With PBEsol, we obtain for Re3Fe3Pt2 (space group Amm2) (-4.5% uniaxial strain along [001], other dimensions held) a magnetization M of 0.4 μB per atom.
With PBEsol, we obtain for manganese telluride (space group Cmcm) (-3% uniaxial strain along [010]) a magnetization M of 0.0 μB per atom.
Calculations on vanadium monoselenide (space group Cmcm) (at 4 GPa) with LDA yield a magnetization M of 0.0 μB per atom.
With PBE, we obtain for HfVS4 (hafnium vanadium sulfide) (space group P-3m1) (+2% biaxial strain in the (0001) plane, other dimensions held) a magnetization M of 0.2 μB per atom.
With PBEsol, we obtain for GdCo2 intermetallic (space group F-43m) a magnetization M of 0.0 μB per atom. Experiment gives GdCo2 (Laves phase, Fd-3m) a saturation moment per atom of 1.65 μB (crystalline, extrapolated to 0 K).
Calculations on Ni (space group Fm-3m) (+2.4% biaxial strain in the (111) plane) with PBE yield a magnetization M of 0.6 μB per atom. In experiments on unstrained Ni (Fm-3m), the saturation moment per atom is 0.6 μB (bulk value).
With PBE+rVV10L, we obtain for vanadium(II) chloride (space group C2/m) a magnetization M of 0.0 μB per atom.
Calculations on MnP-type FeAs (space group Pnma) (-0.8% biaxial strain in the (001) plane) with PBEsol yield a magnetization M of 0.0 μB per atom.